Simulation summary

Calculations on an O atom (of a hydroxyl; neighbours Zn at 2.03 Å (which has 4 O), Zn at 2.08 Å (4 O), Zn at 2.10 Å (4 O); H at 0.966 Å; 0.97 Å from the defect) at interstitial H (charge +1; as a hydroxyl; nearest metals Zn at 2.7 Å, Zn at 2.7 Å, Zn at 2.7 Å, Zn at 3.5 Å and In at 3.8 Å) in a-InGaZnO4 (low density, 5.24 g/cc) with r²SCAN (remark: not checked against measurements; a learned potential made the glass; without the cell's charged background, about 0.2 eV higher per unit of positive charge; with the core hole its sign may differ) yield an initial-state oxygen 1s core-electron binding energy minus its mean value in the film without defects of 1.05 eV and an O 1s binding energy shift in the initial-state approximation, relative to the same atom without the defect of 1.72 eV.